We ran r2SCAN meta-GGA on the PrCuGe2(110) surface (No. 63) and found that its surface energy per unit area is 1.07 J/m2.
We ran r2SCAN+U on α-MnMoO4-type CrVO4 (C2/m) and found that its volumetric strain ΔV/V_0 due to filling with Li is 7.2 %, its average Li intercalation voltage is 2.02 V, its E_hull of the Li-filled phase (that phase excluded from the hull) is 151 meV per atom, its lithium atoms accommodated per host formula unit is 1 and its average binding energy per Li atom in the voids is 2.02 eV.
When the (310) surface of Zr4TaAl3 (I4/mcm) is calculated with r2SCAN meta-GGA, the surface energy per unit area is 1.98 J/m2.
We ran r2SCAN meta-GGA on Ba3Bi2TeO9 (P-3c1) and found that its density ρ is 7.39 g/cm^3, its E_hull (compound itself excluded from the hull) is -4 meV per atom and its E_coh per atom is 4.67 eV/atom.
We ran r2SCAN meta-GGA on Mg15HgIn4 (No. 123) and found that its atomic volume is 21.8 Å³ per atom.
We ran r2SCAN meta-GGA on the V8MoTc2(112) surface (No. 12) and found that its surface energy per unit area is 2.93 J/m2.
When Sc2RhSn6 (No. 65) is calculated with r2SCAN meta-GGA, the net magnetization is 0.00 μB per atom.
We ran r2SCAN meta-GGA on Ba3P2O6 (P-1) and found that its shear modulus is 22 GPa and its Young modulus is 58 GPa.
When Li8Mn5O10 (No. 1) (transition: Néel) is calculated with HSE06 fit to orders, Monte Carlo, the Néel temperature from HSE06 energy mapping is 49 K.
When the (210) surface of V3Zn2N (P4132) is calculated with r2SCAN meta-GGA, the surface energy per unit area is 2.70 J/m2.
When SrMgF4 (strontium magnesium tetrafluoride) (No. 15) is calculated with derived from diffusion Monte Carlo on cohesion (with LDA's fixed nodes) and from the RPA on formation and cohesion (on r2SCAN's orbitals), the amount by which the random phase approximation underestimates the cohesive energy is 0.17 eV/atom.
We ran r2SCAN meta-GGA on Zr4WC4 (No. 87) and found that its net magnetization is 0.00 μB per atom.
We ran r2SCAN+U on Li5Mn3Ti2O10 (No. 2) and found that its bulk modulus B_0 is 103 GPa.
When PbZrO4 (No. 13) is calculated with G0W0@r2SCAN (with r2SCAN's spin-orbit coupling added), the computed minimum direct band gap (G0W0+SOC) is 3.54 eV and the computed difference between the direct and fundamental band gaps (G0W0+SOC) is 0.15 eV.
When Ti3Ir3Al2 (No. 160) is calculated with GGA-PBEsol, the atomic volume is 14.3 Å³ per atom.
We ran r2SCAN meta-GGA on the (010) surface of Ca4AsCl5 (Cmmm) and found that its surface energy per unit area is 0.21 J/m2.
We ran r2SCAN meta-GGA on the Hf3Zn5(112) surface (No. 63) and found that its WF is 4.27 eV.
When cubic silver orthomolybdate is calculated with r2SCAN meta-GGA, the shear modulus is 11 GPa and the Young modulus is 32 GPa.
We ran r2SCAN meta-GGA on Ba2SrO3 (No. 71) and found that its net magnetization is 0.00 μB per atom.
We ran r2SCAN meta-GGA on ScNi3Si2 (P6/mmm) (remark: the magnetic order is undecided) and found that its net magnetization is 0.12 μB per atom.
When CaIr2Ge2 (No. 139) is calculated with r2SCAN meta-GGA, the heat of formation is -0.74 eV/atom.
We ran an optimally tuned hybrid (PBE-based, with a spin-orbit correction) on LiVMoO6 (No. 8) and found that its computed energy difference ΔE_g between the smallest direct and fundamental band gaps using the optimally tuned (OT) hybrid is 0.03 eV.
We ran r2SCAN meta-GGA on LiCa3OsO6 (No. 167) and found that its shear modulus is 62 GPa and its Young modulus is 157 GPa.
When Zr2V2C3 (R-3m) is calculated with r2SCAN meta-GGA, the computed band gap is 0.00 eV.